Calculated properties

1. intermetallic VPdCu in P4/nmm: r2SCAN interband contribution to ε_2 at 3 eV 17, interband contribution to ε_2 at 5 eV 7.2
2. CuAg2Zn6 in Cmmm: r2SCAN interband contribution to ε_2 at 3 eV 12, interband contribution to ε_2 at 5 eV 2.9
3. copper zinc phosphide (CuZnP) in C2: r2SCAN interband contribution to ε_2 at 3 eV 23, interband contribution to ε_2 at 5 eV 11
4. intermetallic VWMo in Amm2: r2SCAN interband contribution to ε_2 at 3 eV 20, interband contribution to ε_2 at 5 eV 19
5. ZrTaS4 in P2/m: r²SCAN+rVV10 interband contribution to ε_2 at 0.5 eV 3.9, interband contribution to ε_2 at 0.75 eV 2.8, interband contribution to ε_2 at 1 eV 0.57, interband contribution to ε_2 at 1.25 eV 0.15, interband contribution to ε_2 at 1.5 eV 1.2, interband contribution to ε_2 at 2 eV 7.6
6. intermetallic ScRhPdPt in Pmmm: r2SCAN interband contribution to ε_2 at 0.5 eV 39, interband contribution to ε_2 at 0.75 eV 43, interband contribution to ε_2 at 1 eV 38, interband contribution to ε_2 at 1.25 eV 33, interband contribution to ε_2 at 1.5 eV 24, interband contribution to ε_2 at 2 eV 17
7. intermetallic Ca₂Pd₂AgIn₅ in P4/mbm: r2SCAN interband contribution to ε_2 at 0.5 eV 102, interband contribution to ε_2 at 0.75 eV 65, interband contribution to ε_2 at 1 eV 37, interband contribution to ε_2 at 1.25 eV 27, interband contribution to ε_2 at 1.5 eV 20, interband contribution to ε_2 at 2 eV 14
8. intermetallic FeCo₄Ir in P4/mmm: r2SCAN interband contribution to ε_2 at 3 eV 20, interband contribution to ε_2 at 5 eV 5.8
9. intermetallic Pd₃Au₃Ga₂ in P-62m: r2SCAN interband contribution to ε_2 at 3 eV 10, interband contribution to ε_2 at 5 eV 6.5
10. intermetallic La₂IrSn in P2₁/m: r2SCAN interband contribution to ε_2 at 3 eV 15, interband contribution to ε_2 at 5 eV 9.4
11. La₃CSb in P6₃/mmc: r²SCAN+rVV10 interband contribution to ε_2 at 0.5 eV 34, interband contribution to ε_2 at 0.75 eV 30, interband contribution to ε_2 at 1 eV 22, interband contribution to ε_2 at 1.25 eV 15, interband contribution to ε_2 at 1.5 eV 9.6, interband contribution to ε_2 at 2 eV 10
12. intermetallic Zr₃Co₂Pd in P4/mmm: r2SCAN interband contribution to ε_2 at 3 eV 16, interband contribution to ε_2 at 5 eV 12
13. Ba2Mg4AgGe3 in P-4m2: r2SCAN interband contribution to ε_2 at 0.5 eV 15, interband contribution to ε_2 at 0.75 eV 12, interband contribution to ε_2 at 1 eV 21, interband contribution to ε_2 at 1.25 eV 22, interband contribution to ε_2 at 1.5 eV 17, interband contribution to ε_2 at 2 eV 13
14. intermetallic PrZn₂Al₂ in I4/mmm: r2SCAN interband contribution to ε_2 at 3 eV 17, interband contribution to ε_2 at 5 eV 7.5
15. CaBe2Ge2-type Ni₂PrAs₂: r2SCAN interband contribution to ε_2 at 0.5 eV 58, interband contribution to ε_2 at 0.75 eV 49, interband contribution to ε_2 at 1 eV 31, interband contribution to ε_2 at 1.25 eV 21, interband contribution to ε_2 at 1.5 eV 16, interband contribution to ε_2 at 2 eV 17
16. nickel boride (Ni₃B) in Cmcm: r2SCAN interband contribution to ε_2 at 0.5 eV 93, interband contribution to ε_2 at 0.75 eV 65, interband contribution to ε_2 at 1 eV 46, interband contribution to ε_2 at 1.25 eV 32, interband contribution to ε_2 at 1.5 eV 23, interband contribution to ε_2 at 2 eV 14
17. intermetallic Sc₅NbRu₆ in Immm: r2SCAN interband contribution to ε_2 at 3 eV 18, interband contribution to ε_2 at 5 eV 14
18. TaNbCo4 in F-43m: r2SCAN interband contribution to ε_2 at 0.5 eV 130, interband contribution to ε_2 at 0.75 eV 105, interband contribution to ε_2 at 1 eV 61, interband contribution to ε_2 at 1.25 eV 49, interband contribution to ε_2 at 1.5 eV 34, interband contribution to ε_2 at 2 eV 27
19. intermetallic MgZrPd₂Ga₂ in P-3m1: r2SCAN interband contribution to ε_2 at 3 eV 11, interband contribution to ε_2 at 5 eV 7.6
20. intermetallic ZrNbNi in P2₁/m: r2SCAN interband contribution to ε_2 at 3 eV 17, interband contribution to ε_2 at 5 eV 11
21. SrInBi in Pnma: r²SCAN+rVV10 interband contribution to ε_2 at 0.5 eV 20, interband contribution to ε_2 at 0.75 eV 7.8, interband contribution to ε_2 at 1 eV 6.4, interband contribution to ε_2 at 1.25 eV 9.8, interband contribution to ε_2 at 1.5 eV 15, interband contribution to ε_2 at 2 eV 17
22. V2FeGa in F-43m: r2SCAN interband contribution to ε_2 at 3 eV 28, interband contribution to ε_2 at 5 eV 8.3
23. intermetallic Pd₃AuGa₄ in R3: r2SCAN interband contribution to ε_2 at 3 eV 15, interband contribution to ε_2 at 5 eV 7.1
24. ZnTi₄C₂As in P-6m2: r2SCAN interband contribution to ε_2 at 3 eV 15, interband contribution to ε_2 at 5 eV 12